K2Sb2Al2O7 (P-3m1), Pb substituting for Sb, 1 in 4 | PBE | computed widest DOS gap near the Fermi level EF: 2.841 eV | computed energy gap between occupied and unoccupied states: 0.290 eV
ordered Mg0.5Zn0.5O (010) surface (Pmc21, no. 26), 5.6 Å thick film | r2SCAN+rVV10 | VBM depth below vacuum: 5.37 eV
B4Ge (Cm) | PBE (remark: doubtful: it includes the strain energy of another functional's geometry) | ΔEf: 0.24 eV/atom
Mo2Si3C5 (Imm2, no. 44) | r²SCAN | ΔEf: 0.26 eV/atom
ordered Sn0.5Si0.5O2 (P21, no. 4) | rigid-ion Morse (force field) (remark: doubtful: it relaxed to a cell whose proportions differ from the given one's by over 8%) | volume: 14.5 A^3/atom
ordered Ta0.5Nb0.5As0.5P0.5 (Imm2, no. 44) | PBE | cell parameter a: 3.375 Å | lattice constant b: 3.432 Å | c: 11.58 Å | crystal density: 9.398 g/cm^3 | average nearest-neighbour interatomic distance: 2.562 Å | smallest interatomic separation: 2.534 Å
3R-MoSSe, isolated sheet, layer count 2 | LDA (remark: doubtful) | VBM depth below vacuum: 5.85 eV
SnPbSi2Ge4 (Pm, no. 6) | HSE06 (remark: doubtful: the step to a band edge, which was taken from another method's bands, may not hold here) | computed VBM–CBM gap: 0.00 eV
MgCo6Ge6 (P6/mmm) | PET-OMat-S (machine-learned potential) | ΔEf: -0.22 eV/atom
diarsenic triselenide (C2/m, no. 12), isolated sheet, 1L | HSE06 | electron affinity: 4.22 eV
SnC2Si2 (Cm, no. 8) | MS2 | electronic DOS in a window of about ±0.4 eV centered on the Fermi energy: 0.220 states/eV per atom
ordered Ge0.2Si0.8 (100) surface (C2/m, no. 12), H-terminated 5.6 Å slab | SevenNet-l3i5 (machine-learned potential) | surface energy referenced to the bulk and molecular H2: 0.262 J/m²
alpha-lithium aluminium oxide (R-3m, no. 166), neutral Li vacancy (V_Li), 64-atom simulation cell, with respect to the elemental phases | SevenNet-l3i5+D3(BJ) (machine-learned potential) | ΔEf: 4.52 eV
ordered InP0.5As0.25Sb0.25 (Cm, no. 8) | PBEsol (remark: doubtful) | arithmetic mean of the Voigt and Reuss shear moduli: 26.55 GPa | polycrystalline Young's modulus (Hill): 68.75 GPa | Poisson's ratio (Voigt–Reuss–Hill average): 0.295 | empirical-model Hv: 4.009 GPa | longitudinal sound velocity vl (polycrystalline): 4.162 km/s | isotropic aggregate VS: 2.244 km/s
Fe2CoNi (P4/mmm, no. 123), Ga atom occupying a Co lattice site (Ga_Co), Ga doping level: 25% | LDA | electronic DOS in a window of about ±0.4 eV centered on the Fermi energy: 1.186 states/eV per atom | spin polarization near EF: -5.08 % | total spin moment ms of the cell: 23.12 μ_B | maximum local spin moment: 2.182 μ_B
NbMoS4 (Cm, no. 8), isolated sheet, 1L | PBEsol | electronic DOS in a window of about ±0.2 eV centered on the Fermi energy: 0.487 states/eV per atom
copper chromium diselenide (R3m, no. 160) | LDA | magnetic moment: 0.73 μB/atom
YScInN3 (11-20) surface (P3m1, no. 156), 10.1 Å thick film | PET-OMAD-S+D3(BJ) (machine-learned potential) | surface energy γ: 2.66 J/m²
MgPb (100) surface (C2/m, no. 12), 5.5 Å thick film | vdW-DF2 | work function: 3.74 eV
ordered Sn0.5Ge0.5O2 (P-421m, no. 113) | SevenNet-l3i5+D3(BJ) (machine-learned potential) | ΔEf: -1.70 eV/atom
In2GaAs3 (11-20) surface (P3m1, no. 156), 8.5 Å thick film | LDA | surface energy γ: 0.62 J/m²
CuGaSTe (Pm, no. 6), isolated sheet, 1L | PET-OMat-S (machine-learned potential) (remark: doubtful: it includes the strain energy of another functional's geometry) | ΔEf: -0.16 eV/atom
Sr2SnBiP2 (P4mm, no. 99) | r2SCAN+SOC | volume: 29.7 A^3/atom
Ni3In2Sb2 (010) surface (Cm, no. 8), 6.1 Å thick film | PBE | work function: 4.43 eV
Sr2TiMnO6 (P4/mmm, no. 123) | PBE | magnetic moment: 0.30 μB/atom
SnGeH, isolated sheet, outermost H replaced by Cl | PBE | work function: 5.89 eV
zinc silicon nitride (R3m, no. 160), neutral Zn-on-Si antisite defect (Zn_Si), (0001) biaxial strain ε = -1.2% (indexed on the ordered crystal's axes), 28 atoms per cell, elemental reference states | r²SCAN (remark: doubtful: it includes the strain energy of another functional's geometry) | ΔEf: 1.88 eV
fcc cobalt metal (110) surface, 6.1 Å thick film | PBE (remark: doubtful: it includes the strain energy of another functional's geometry) | surface energy γ: 2.48 J/m²; vs expt.: Co (Fm-3m): mean surface energy = 1.95 J/m² (solid at melting point)
ordered Zr0.5Ti0.5C (P4/mmm, no. 123) | PBE | cell parameter a: 3.219 Å | c: 4.532 Å
cubic boron antimonide (110) surface, 3.7 Å thick film | r2SCAN+rVV10 (remark: doubtful: it includes the strain energy of another functional's geometry) | surface energy γ: 1.13 J/m²
Sn3GeO8 (Immm), Ga substituting for Sn (site 2 of 2), 1 in 6 | r2SCAN+D3(BJ) (remark: doubtful: it includes the strain energy of another functional's geometry) | ΔE_sub: 1.97 eV
ordered GaP0.6As0.4 (11-20) surface (R3m, no. 160), 3.9 Å thick film | revTPSS | electron affinity: 3.68 eV